First-principles data

crystal; space group; system; experiment; method; result
monoclinic ScGe2; C2/c; Si on the Ge site (site 2 of 3), substitution level 1/32; -; HSE; energy of substitution 0.17 eV
triclinic Na4NiTeO6; P-1; neutral missing Na atom (site 1 of 5), 48 atoms/cell; -; r²SCAN; "average displacement of first-nearest-neighbor atoms away from the defect site 0.085 Å; largest displacement magnitude among host-lattice atoms 0.187 Å"
tetragonal HfPtPdCu; I-4m2; (100)-oriented surface, 9.9 Å thin film; -; HSE; WF 4.30 eV
Hf4AuSnN2; P-6m2; (11-20) surface, 8.1 Å film; -; SevenNet-l3i5 (machine-learned potential); E_surf 1.18 J/m2
PtZnIn; -; (110) film, about 11 Å thick, with Sn for the outermost In; -; GGA-PBEsol; electronic density of states near the Fermi level (within about 0.2 eV) 0.418 states/eV per atom
monoclinic Na2TlAs; P21/m; (010)-oriented surface, 9.1 Å thin film; -; HSE; "avg. NN distance rNN 2.910 Å; slab thickness between the outermost nuclei 6.956 Å; closest atom–atom distance 2.834 Å"
L12 Fe3Pt; -; (311)-oriented surface, 5.5 Å thin film; -; PET-OMat-S (machine-learned potential); E_surf 2.22 J/m2
tetragonal MgGeP2; P-4m2; Se on the P site, substitution level 1/16; undoped MgGeP2 (sphalerite, F-43m): band gap 2.0 eV; mBJ; "calculated widest band gap in the vicinity of the Fermi level 0.593 eV; calculated occupied-unoccupied gap 0.000 eV"
monoclinic Si2CN4; Pc; Ni on the Si site, substitution level 1/8; -; r²SCAN; "net spin magnetic moment per cell 4 μ_B; maximum atom-resolved spin moment 1.859 μ_B"
tetragonal TbNi2P2; I4/mmm; -; -; HSE; calculated bandgap 0.00 eV
tetragonal OsAl2; I4/mmm; (101)-oriented surface, 8.9 Å thin film; -; HSE; calculated bandgap 0.00 eV
cubic TiMnCoSn; F-43m; neutral antisite Mn on the Ti sublattice, 32 atoms/cell; -; r2SCAN+rVV10; maximum atom-resolved spin moment 3.701 μ_B